pristine (010) facet of Pnma NiSi (smallest lattice constant b), surface Ni atom (bonded to 6 Si, and to Ru of the adsorbate; 1.3 Å below the adsorbate-free surface's top heavy atom) beside intact adsorbed Ru(EtCp)2, at a coverage of 0.44/nm²
functional: r²SCAN ΔSCF on r²SCAN+rVV10 geometries
remark: its lab check passed, but had no case like this; the thin slab distorts; the surface is metastable, as it has a lower form; partly dissociated, with a bond stretched by over 18%; its calibration, in a metal, may not carry over
Ni 2p3/2 BE (vs. E_F, one-point calibration to experiment): 853.39 eV